Calculated properties

Within a mean-field microkinetic model on r²SCAN+rVV10//rev-vdW-DF2 (worse than guessing on published processes), the thermal ALD cycle Co(CH$_{2}$CHCH$_{2}$)(CO)$_{3}$ → purge → Al(CH$_{3}$)$_{3}$ → purge for CoAl on the Al/Co-terminated (110) surface of CoAl (doses: 10 Pa for 2 s then 100 Pa for 10 s, with 5 s purges) (remark: this model missed its lab check; growth from the precursor alone may be false; the model has no sink for the precursor's carbon, so any that stays limits growth; the slab's lower magnetic state isn't used; no growth of CoAl, with solid C favoured; that may be false, as this functional puts deposition too far uphill; not yet steady) is found to have a net Al growth per cycle (100 °C) of 0.00 atoms/nm² and a net Co growth per cycle (100 °C) of 0.0087 atoms/nm².